First-principles data

HSE06+SOC gives holes in Ru4Al3B2 [P4/mmm] a Seebeck coefficient at 600 K (doping 1e+18 per cm³) of 0 μV/K, a Seebeck coefficient at 600 K (doping 1e+19 per cm³) of 0 μV/K, a Seebeck coefficient at 600 K (doping 1e+20 per cm³) of 0 μV/K and a Seebeck coefficient at 600 K (doping 1e+21 per cm³) of 1 μV/K.